## surface reaction HCOOH* → CHOH* + O* over Ir(211) in the presence of 1.6 adsorbed acac groups per nm², 1.82 nm² cell, acac: acetylacetonate
harmonic transition-state theory on optB88-vdW//rev-vdW-DF2 results
remark: the same calculation in rev-vdW-DF2 missed its lab check on clean surfaces' barriers; the layer has a lower arrangement that the search missed; counts from the reactant's rearranged layer; the top may be too high, as its layer is in a higher form than the reactant's; the search may have missed a lower arrangement of the layer; any barrier to entering the layer is left out
log10 γ (reaction probability per gas-phase collision with the surface, no blocking by the layer, 300 °C): -2.1